With PW91, we obtain for MoGeSi(110) surface (space group I4mm, #107) (t_film = 11.5 Å) a work function of 4.2 eV.
With PBEsol, we obtain for the V(Nb)[0] defect in MoNbB4 (space group Pmmm, #47) (24-atom cell, μi = μi(pure element)) a formation enthalpy of 1.8 eV.
With PBE, we obtain for Pb2GeSi3C3Sn3 (space group Cm, #8) a calculated bandgap of 0.0 eV.
Calculations on ordered Mg0.5Zn0.5O(10-10) surface (space group R-3m, #166) (t_film = 4.3 Å) with PBEsol yield a mean nearest-neighbor separation of 1.890 Å, a distance between the top and bottom atomic planes of the slab of 4.430 Å and a minimum interatomic distance of 1.755 Å.
With PBEsol, we obtain for ordered Hf0.25Ti0.75Si0.5Ge0.5 (space group Fmmm, #69) a calculated bandgap of 0.0 eV.
Calculations on beta-Ni2ThP2 with PBEsol yield a D(E) averaged from about 0.2 eV below to about 0.2 eV above EF of 0.452 states/eV per atom.
Calculations on Sb substituting for Ge (next to 2 Ge and 2 Si) in Ge2Si3 (space group P-1) (1 in 16) with PBE yield a substitution energy of 0.9 eV.
With PBEsol, we obtain for the Co(Fe)[0] defect in FeCo (space group P2_1/m, #11) (32-atom supercell, Fe-rich conditions) a formation enthalpy of 0.1 eV.
Calculations on the (100) surface of TaNbO5 (space group Pmn21) (9.6 Å film) with revTPSS yield a CBM depth below vacuum of 4.0 eV.
Calculations on AlN with LAK (remark: doubtful: it includes the strain energy of another functional's geometry) yield a formation energy per atom of -1.6 eV atom⁻¹. Measurements on AlN (P63mc) find a formation enthalpy of -318 kJ/mol (hexagonal, 298.15 K).
With PBEsol+D3(BJ), we obtain for the C(N) defect in willemite-II Si3N4 (substitution level 1/16) a maximum atom-resolved spin moment of 0.492 μB.
Calculations on Cd substituting for Al (site 3 of 4) in kyanite (Al2SiO5) (space group P-1) (1 in 8) with PBEsol yield a substitution energy of 7.7 eV.